Crystal, Case, Method, Remark, Result
"Y/Ta co-substituted rutile TiO2 (1 Y and 1 Ta per 8 f.u., each replacing one Ti)", "most stable configuration found, cell and ions fully relaxed, Cm symmetry", r2SCAN+rVV10, not checked against measurements, VBM O fraction 0.98; fractional contribution of titanium to the conduction band edge 0.92
"Ca/Ta co-substituted rutile TiO2 (1 Ca and 2 Ta per 16 f.u., each replacing one Ti)", "lowest in energy of the arrangements tried, cell shape and volume relaxed, space group P1", r2SCAN+rVV10, not checked against measurements; the rutile cell can't hold a distortion that may lower it, VBM O fraction 0.98; fractional contribution of titanium to the conduction band edge 0.88; fractional contribution of oxygen to the conduction band edge 0.06; fractional contribution of tantalum to the conduction band edge 0.06
Ce-substituted perovskite SrTiO3 (1 Ce on Ti sites per 4 formula units), "fully relaxed, space group P1", r2SCAN+rVV10, not checked against measurements, VBM O fraction 0.84; VBM Ce fraction 0.13; fractional contribution of cerium to the conduction band edge 0.99
SrTiO3 with the perovskite structure, "biaxially strained (111) film, ε = -2%, space group P-1", r2SCAN+rVV10, not checked against measurements, VBM O fraction 0.97; fractional contribution of titanium to the conduction band edge 0.93
rutile TiO2 with 2 Sc for Ti and 2 interstitial H in 8 formula units, "lowest arrangement found, stress-free, space group P1", r2SCAN+rVV10, not checked against measurements, VBM O fraction 0.96; fractional contribution of titanium to the conduction band edge 0.93; fractional contribution of oxygen to the conduction band edge 0.05
anatase polymorph of TiO2 with 2 In and 1 Mo incorporated substitutionally at Ti sites for every 8 formula units, "lowest in energy of the arrangements tried, cell shape and volume relaxed, space group P1", r2SCAN+rVV10, not checked against measurements, VBM O fraction 0.97; fractional contribution of titanium to the conduction band edge 0.96
Be-substituted rocksalt MgO (1 Be_Mg per 16-f.u. cell), "(111)-oriented film under +1% biaxial strain, space group Cm", r2SCAN+rVV10, not checked against measurements, VBM O fraction 0.98; fractional contribution of oxygen to the conduction band edge 0.50; fractional contribution of magnesium to the conduction band edge 0.44; fractional contribution of beryllium to the conduction band edge 0.06
perovskite SrTiO3 with 1 Zn and 2 Ta both substituting for Ti per 8 formula units, "lowest in energy of the arrangements tried, cell shape and volume relaxed, space group P1", r2SCAN+rVV10, not checked against measurements; its symmetry isn't settled, VBM O fraction 0.71; VBM Zn fraction 0.24; VBM Ti fraction 0.05; fractional contribution of titanium to the conduction band edge 0.68; fractional contribution of tantalum to the conduction band edge 0.29
Ruddlesden-Popper phase Sr2TiO4, "biaxially strained (001) film, ε = -0.5%, space group I4/mmm", r2SCAN+rVV10, not checked against measurements, VBM O fraction 0.97; fractional contribution of titanium to the conduction band edge 0.95
Ce-substituted perovskite SrTiO3 (1 Ce on Ti sites per 8 formula units), "stress-free, space group R3", r2SCAN+rVV10, not checked against measurements, VBM O fraction 0.92; fractional contribution of cerium to the conduction band edge 0.99
Ruddlesden-Popper phase Ba3Hf2O7, "biaxially strained (001) film, ε = +2%, space group I4/mmm", r2SCAN+rVV10, not checked against measurements; functionals give different space groups, VBM O fraction 0.99; fractional contribution of hafnium to the conduction band edge 0.88; fractional contribution of barium to the conduction band edge 0.08
rutile TiO2 with 2 Ti replaced by La and 1 oxygen vacancy in a supercell of 8 formula units, "most stable candidate in the search, -2% biaxially strained (110) layer with P1 symmetry", r2SCAN+rVV10, not checked against measurements; the rutile cell is probably only metastable; the rutile cell is partly reconstructed; for one orientation of the dopants, VBM O fraction 0.97; fractional contribution of titanium to the conduction band edge 0.89; fractional contribution of oxygen to the conduction band edge 0.10
Ba-substituted perovskite SrHfO3 (2 Ba on Sr sites per 8 formula units), "one SQS supercell relaxed to zero stress, P21/m symmetry", r2SCAN+rVV10, not checked against measurements, VBM O fraction 0.96; fractional contribution of hafnium to the conduction band edge 0.84; fractional contribution of strontium to the conduction band edge 0.08; fractional contribution of oxygen to the conduction band edge 0.06
a (110) superlattice of rock-salt MgO and BeO, "7 and 1 cation planes in turn, stress-free, space group Pm", r2SCAN+rVV10, not checked against measurements, VBM O fraction 0.98; fractional contribution of oxygen to the conduction band edge 0.51; fractional contribution of magnesium to the conduction band edge 0.40; fractional contribution of beryllium to the conduction band edge 0.09
TiO2 in the rutile structure with Ge occupying 1 of the Ti sites in 8 formula units, "biaxially strained (110) film, ε = +2%, space group C2/m", r2SCAN+rVV10, not checked against measurements; for one orientation of the dopants, VBM O fraction 0.99; fractional contribution of titanium to the conduction band edge 0.88; fractional contribution of oxygen to the conduction band edge 0.07; fractional contribution of germanium to the conduction band edge 0.05
"TiO2:Ga,H (rutile, 2 Ga_Ti + 2 H_i in 8 f.u.)", "lowest in energy of the arrangements tried, cell shape and volume relaxed, space group P1", r2SCAN+rVV10, not checked against measurements, VBM O fraction 0.97; fractional contribution of titanium to the conduction band edge 0.90; fractional contribution of oxygen to the conduction band edge 0.07
anatase polymorph of TiO2 with 2 Sc and 1 W incorporated substitutionally at Ti sites for every 16 formula units, "minimum-energy configuration among those examined, no residual stress, sp. gr. P-4m2", r2SCAN+rVV10, not checked against measurements; functionals give different space groups, VBM O fraction 0.97; fractional contribution of titanium to the conduction band edge 0.97
Sn-substituted perovskite CaTiO3 (6 Sn on Ti sites per 8 formula units), "single SQS, zero stress, space group P21", r2SCAN+rVV10, not checked against measurements, VBM O fraction 0.94; fractional contribution of oxygen to the conduction band edge 0.40; fractional contribution of tin to the conduction band edge 0.30; fractional contribution of titanium to the conduction band edge 0.24; fractional contribution of calcium to the conduction band edge 0.06
SrSnO3 with the perovskite structure, "Pnma phase, (001) film biaxially strained by +2%", r2SCAN+rVV10, not checked against measurements, VBM O fraction 0.95; fractional contribution of oxygen to the conduction band edge 0.50; fractional contribution of tin to the conduction band edge 0.45
Ge-substituted perovskite SrTiO3 (1 Ge on Ti sites per 8 formula units), "R-3, cell relaxed at zero pressure", r2SCAN+rVV10, not checked against measurements; its symmetry isn't settled, VBM O fraction 0.98; fractional contribution of titanium to the conduction band edge 0.95
rutile TiO2 with 2 Ti replaced by Al and 1 oxygen vacancy in a supercell of 8 formula units, "(101) epilayer commensurately strained on MoO2, most stable atomic arrangement identified, sp. gr. P1", r2SCAN+rVV10, not checked against measurements, VBM O fraction 0.96; fractional contribution of titanium to the conduction band edge 0.89; fractional contribution of oxygen to the conduction band edge 0.09
anatase TiO2 with 4 Ga for Ti and 4 Sb for Ti in 8 formula units, "lowest arrangement found, stress-free, space group P2/c", r2SCAN+rVV10, not checked against measurements, VBM O fraction 0.97; fractional contribution of oxygen to the conduction band edge 0.40; fractional contribution of antimony to the conduction band edge 0.31; fractional contribution of gallium to the conduction band edge 0.29
perovskite BaTiO3 with 1 Ga for Ti and 1 Nb for Ti in 8 formula units, "lowest arrangement found, stress-free, space group Cm", r2SCAN+rVV10, not checked against measurements, VBM O fraction 0.99; fractional contribution of titanium to the conduction band edge 0.69; fractional contribution of niobium to the conduction band edge 0.21; fractional contribution of oxygen to the conduction band edge 0.09
Hf-substituted perovskite SrTiO3 (3 Hf on Ti sites per 8 formula units), "single SQS, zero stress, space group P1", r2SCAN+rVV10, not checked against measurements, VBM O fraction 0.97; fractional contribution of titanium to the conduction band edge 0.90; fractional contribution of oxygen to the conduction band edge 0.07
anatase polymorph of TiO2 with 4 Al and 4 Sb incorporated substitutionally at Ti sites for every 8 formula units, "minimum-energy configuration among those examined, no residual stress, sp. gr. P2/c", r2SCAN+rVV10, not checked against measurements, VBM O fraction 0.98; fractional contribution of oxygen to the conduction band edge 0.51; fractional contribution of antimony to the conduction band edge 0.40; fractional contribution of aluminum to the conduction band edge 0.09
rutile-phase TiO2, "(100) film at +0.5% biaxial strain, space group Pnnm", r2SCAN+rVV10, not checked against measurements, VBM O fraction 0.97; fractional contribution of titanium to the conduction band edge 0.96
CaHfO3 with the perovskite structure, "Pnma phase, (001) film biaxially strained by 0%", r2SCAN+rVV10, not checked against measurements; functionals give different space groups, VBM O fraction 0.94; VBM Hf fraction 0.05; fractional contribution of hafnium to the conduction band edge 0.84; fractional contribution of calcium to the conduction band edge 0.08; fractional contribution of oxygen to the conduction band edge 0.08
LaAlO3 with the perovskite structure, "biaxially strained (001) film, ε = -2%, space group I4/mcm", r2SCAN+rVV10, not checked against measurements, VBM O fraction 0.96; fractional contribution of lanthanum to the conduction band edge 0.90; fractional contribution of oxygen to the conduction band edge 0.10
perovskite (CaTiO3)_8 containing 2 Ca-site La and 2 Ti-site Sc, "single SQS, zero stress, space group P1", r2SCAN+rVV10, not checked against measurements, VBM O fraction 0.95; fractional contribution of titanium to the conduction band edge 0.93; fractional contribution of oxygen to the conduction band edge 0.05
BaSnO3 with the perovskite structure, "biaxially strained (001) film, ε = -3%, space group I4/mcm", r2SCAN+rVV10, not checked against measurements, VBM O fraction 0.98; fractional contribution of tin to the conduction band edge 0.64; fractional contribution of oxygen to the conduction band edge 0.36
rutile TiO2, "(101) film strained 50% of the way to the lattice of IrO2, space group P21/c", r2SCAN+rVV10, not checked against measurements, VBM O fraction 0.97; fractional contribution of titanium to the conduction band edge 0.96
anatase-based superlattice with TiO2 and SnO2 layers parallel to the (001) plane, "2 and 2 cation planes in turn, stress-free, space group Pmma", r2SCAN+rVV10, not checked against measurements, VBM O fraction 0.95; fractional contribution of titanium to the conduction band edge 0.98